DFT results

Calculations on In₂S₂Sb (P-3m1) with r²SCAN+rVV10 yield a K0 of 28 GPa.
In the lab, TaC (Fm-3m) shows a bulk modulus of 330 GPa (298 K, isothermal). With PBEsol, we obtain for TaC (P63/mmc) a K0 of 315 GPa.
Calculations on TiWFe2Os2Al2 (I-42d) with r²SCAN yield a K0 of 258 GPa.
Calculations on lithium vanadium fluoride (Li₂VF₆) (P4₂/mnm) with r²SCAN+rVV10 yield a K0 of 62 GPa.
With r²SCAN, we obtain for vanadium tungsten boride (VW₂B₄) (Immm) a K0 of 327 GPa.
Calculations on the Ta-Co compound TaCo (Pm-3m) with r²SCAN yield a K0 of 221 GPa.
Calculations on Li3Cd20VSe24 (R3) with r²SCAN+rVV10 yield a K0 of 44 GPa.
With r²SCAN, we obtain for HgBe4Te5 (I-4) a K0 of 55 GPa.
Calculations on AlBr₂Cl₄Rh (P-1) with r²SCAN+rVV10 yield a K0 of 15 GPa.
With r²SCAN, we obtain for manganese cobalt boride (MnCoB₂) (Amm2) a K0 of 234 GPa.
Calculations on B₄O₃Ti₇ (Immm) with r²SCAN yield a K0 of 229 GPa.
Calculations on Ac₄ClO₈PSi₂ (P2₁/m) with r²SCAN+rVV10 yield a K0 of 91 GPa.